First-principles data

Calculations on the etch step (*O)2SiF2 + FNO(g) → (*O)SiF3 + *ONO (FNO breaking the Si-O back bond; once the site has reacted with 1 HF) on a-SiO2 with 4.1 F atoms/nm² (central Si with r(Si–F) = 1.56, 1.57 Å and r(Si–O) = 1.60, 1.60 Å before reaction, scissile bond 1.60 Å, A_cell = 1.45 nm²) with HSE06-D3(BJ)//r2SCAN+rVV10 (remark: not checked against measurements; one patch of a glass that a learned potential made; one site of one small amorphous model; the surface is metastable, as it has a lower form) yield an energy of adsorption before reaction (negative = favourable) of -0.25 eV, an E(product) − E(separated reactants) of -0.09 eV and a relative energy of the product at the best site found (separated reactants as zero) of -0.31 eV.